Calculated properties

Compound	Symmetry	System	Functional	Result	experiment
AlSCl	P3m1	-	HSE06+D3	a-axis lattice constant 3.624 Å; cell parameter along the c axis 6.325 Å; volumetric mass density 2.181 g/cm3; average distance from each atom to its closest neighbor 2.150 Å; average interlayer distance d 6.325 Å	AlSCl (orthorhombic): density = 1.87 g/cm³
titanium tantalum oxide (TiTa3O6)	R-3	-	r2SCAN	a-axis lattice constant 7.900 Å; cell parameter along the c axis 14.43 Å	-
Co-Pt-Pd compound Co5Pt3Pd2	P4/mmm	Fe_Co defect (next to 4 Co and 8 Pt), 10% Fe doping	PBEsol	a-axis lattice constant 2.649 Å; cell parameter along the c axis 18.39 Å; average nearest-neighbor distance at the 12-coordinate dopant site 2.646 Å; per-atom volume change ΔV/V_0 0.478 %	-
HgAsP	R3m	-	PBEsol	a-axis lattice constant 3.393 Å; cell parameter along the c axis 21.30 Å; volumetric mass density 7.191 g/cm3; average distance from each atom to its closest neighbor 2.696 Å; minimum nearest-neighbour distance 2.368 Å	-
L12 TaRh3	Pm-3m	Sn_Ta defect, 1 out of 8	r2SCAN	a-axis lattice constant 3.871 Å; average nearest-neighbor distance at the 12-coordinate dopant site 2.776 Å; per-atom volume change ΔV/V_0 0.573 %	-
titanium iron cobalt antimonide (Ti2FeCoSb2)	I-42d	-	r2SCAN	a-axis lattice constant 5.916 Å; cell parameter along the c axis 11.82 Å	-
Au-In-Sn compound Au2InSn3	P-6m2	Zn_Sn defect (site 4 of 4), 1 out of 18	r2SCAN	a-axis lattice constant 4.348 Å; cell parameter along the c axis 18.09 Å; average nearest-neighbor distance at the 6-coordinate dopant site 2.765 Å; per-atom volume change ΔV/V_0 -1.207 %	-
Ti-Cr-Pt compound TiCr2Pt9	P4/mmm	vanadium on the Cr site, 1 out of 8	PBEsol	a-axis lattice constant 3.878 Å; cell parameter along the c axis 11.63 Å; average nearest-neighbor distance at the 12-coordinate dopant site 2.728 Å; per-atom volume change ΔV/V_0 0.056 %	-
yttrium scandium antimonide (Y3Sc2Sb3)	P63/mcm	La_Y defect, 16.7% La doping	r2SCAN	a-axis lattice constant 8.829 Å; cell parameter along the c axis 6.180 Å; average nearest-neighbor distance at the 15-coordinate dopant site 3.593 Å; per-atom volume change ΔV/V_0 2.237 %	-
Ti-Ir-In compound TiIr2In	P4/mmm	-	r2SCAN	a-axis lattice constant 2.990 Å; cell parameter along the c axis 7.119 Å; volumetric mass density 14.27 g/cm3; average distance from each atom to its closest neighbor 2.708 Å; minimum nearest-neighbour distance 2.648 Å	-
Mg-Nb-Ir compound MgNb2Ir2	P4/mbm	-	r2SCAN	a-axis lattice constant 7.651 Å; cell parameter along the c axis 2.956 Å	-
lanthanum gold sulfide (LaAuS2)	Pbcm	-	r2SCAN	a-axis lattice constant 6.344 Å; b-axis length 7.392 Å; cell parameter along the c axis 7.867 Å	-